With r2SCAN, we obtain for orthorhombic Ni₃Pt intermetallic (Cmmm) a d ln M/d ln V of 0.59 and an incompressibility K of 225 GPa.

With r2SCAN, we obtain for orthorhombic CoNi intermetallic (Pmmn) a d ln M/d ln V of 0.57 and an incompressibility K of 223 GPa.

Calculations on tetragonal Ti₂FeRh intermetallic (P4/mmm) with r2SCAN yield a d ln M/d ln V of 3.04 and an incompressibility K of 174 GPa.

With r2SCAN, we obtain for monoclinic barium silicide (Ba₅Si) (C2/m) a d ln M/d ln V of 0.44 and an incompressibility K of 9.6 GPa.

With r2SCAN, we obtain for Sc4Mg5 (I4/mmm) a d ln M/d ln V of 0.52 and an incompressibility K of 47.7 GPa.

With r2SCAN, we obtain for Dy2Fe14Al3 (R-3m) (remark: 4f moments left out) a d ln M/d ln V of 0.73 and an incompressibility K of 110 GPa.

Calculations on orthorhombic Ba₆As₃O (Cmc2₁) with r2SCAN+rVV10 yield a d ln M/d ln V of -0.53 and an incompressibility K of 28.3 GPa.

With r2SCAN, we obtain for La6ZnIn2 (P-62m) a d ln M/d ln V of 1.86 and an incompressibility K of 34.5 GPa.

With r2SCAN, we obtain for orthorhombic scandium chromium carbide (Sc₅Cr₂C₇) (Cmmm) a d ln M/d ln V of 4.85 and an incompressibility K of 153 GPa.

With r2SCAN, we obtain for Fe2Zn5 (P4/mbm) a d ln M/d ln V of 0.92 and an incompressibility K of 103 GPa.

Calculations on tetragonal yttrium zinc telluride (Y₅Zn₂Te) (I4/mcm) with r2SCAN yield a d ln M/d ln V of 1.47 and an incompressibility K of 56.1 GPa.

With r2SCAN, we obtain for rhombohedral Sc₄Co₂Ag intermetallic (R3̄m) a d ln M/d ln V of 4.20 and an incompressibility K of 76.6 GPa.

With r2SCAN, we obtain for tetragonal rhodium copper germanide (Rh₄Cu₃Ge) (I4/mmm) a d ln M/d ln V of 2.70 and an incompressibility K of 214 GPa.

With r2SCAN, we obtain for rhombohedral Y₃Co₇Zn₂ intermetallic (R3̄m) a d ln M/d ln V of 0.91 and an incompressibility K of 114 GPa.

With r2SCAN, we obtain for tetragonal V₂Pt₉In intermetallic (P4/mmm) a d ln M/d ln V of 1.43 and an incompressibility K of 240 GPa.

Calculations on tetragonal Co₄CuAl₅ intermetallic (P4/mmm) with r2SCAN yield a d ln M/d ln V of 3.96 and an incompressibility K of 166 GPa.

With r2SCAN, we obtain for orthorhombic V₄MnRu intermetallic (Cmmm) a d ln M/d ln V of 7.75 and an incompressibility K of 155 GPa.

With r2SCAN, we obtain for cubic scandium nickel boride (Sc₂Ni₂₁B₆) (Fm3̄m) a d ln M/d ln V of 5.89 and an incompressibility K of 230 GPa.

With r2SCAN+rVV10, we obtain for rhombohedral BaIr intermetallic (R3̄m) a d ln M/d ln V of -0.51 and an incompressibility K of 19.6 GPa.

With r2SCAN, we obtain for tetragonal Al₂PdIr₂CoTi₂ (P4̄m2) a d ln M/d ln V of 0.76 and an incompressibility K of 209 GPa.

With r2SCAN+U, we obtain for tetragonal manganese aluminum oxide (MnAlO₄) (I4₁md) a d ln M/d ln V of 0.99 and an incompressibility K of 221 GPa.

Calculations on Mn3Cr9S16 (R3m) with r2SCAN yield a d ln M/d ln V of 0.30 and an incompressibility K of 89.4 GPa.

Calculations on tetragonal Y₅Mg₃ intermetallic (P4/mmm) with r2SCAN yield a d ln M/d ln V of 0.54 and an incompressibility K of 42.4 GPa.

With r2SCAN, we obtain for tetragonal FeSn₄ intermetallic (I4/mmm) a d ln M/d ln V of 1.43 and an incompressibility K of 62.1 GPa.